| Crystal | Case | Method | Remark | Log10 of the zero-point-corrected forward rate per second (at 125 °C) | Log10 of the zero-point-corrected forward rate per second (at 400 °C) | Log10 of the zero-point-corrected reverse rate per second (at 125 °C) | Log10 of the zero-point-corrected reverse rate per second (at 400 °C) |
|---|---|---|---|---|---|---|---|
| Si dangling bond with two Ge back bonds and one Si back bond near the interface between a HfO<sub>2</sub>/SiO<sub>2</sub> stack and Si<sub>0.75</sub>Ge<sub>0.25</sub>(001) strained to the Si lattice constant | 0.6 Å into the Si0.75Ge0.25 from interface 4, the lower (001) face of Si0.75Ge0.25 against SiO2, total charge +1, reaction: Si-H → H in one of that atom's back bonds | r²SCAN + transition-state theory with a kT/h prefactor | one path at one site in one model; a carrier stays in the bands, so the reacting atoms have another charge; the same calculation in HSE06 missed its lab check | -5.1 | 2.5 | 10.3 | 11.6 |
| O vacancy near the SiO<sub>2</sub>/strained-Si<sub>0.75</sub>Ge<sub>0.25</sub>(001) interface, strain set by Si | 2.0 Å into the amorphous SiO2 from interface 1, total charge 0, reaction: Si-Si + HF → Si-F + H-Si | RPBE + transition-state theory with a kT/h prefactor | one path at one site in one model; may include a change elsewhere in the stack; not checked against measurements | 0.9 | 6.0 | -12.5 | -1.9 |